Simulation summary

- wurtzite GaN (P63mc), In on Ga's site next to Mg on Ga's site, charge 0, spin 1/2, about C1 symmetry, nucleus: Ga with 4 N at 1.91 to 1.96 Å, 1.91 Å from the atom with the most spin, the 2nd highest in isotropic coupling's size of 3 such: PBEsol on HSE06 geometries (remark: may not be the lowest state of this charge; the cell is far too small for this state; not a gapped ground state in this method; sensitive to the k-mesh; the isotropic part lacks core polarization) ⁶⁹Ga isotropic hyperfine coupling -18.5 MHz, Ga-69 dipolar hyperfine constant A_dip (A∥ = A_iso + 2A_dip) 0.89 MHz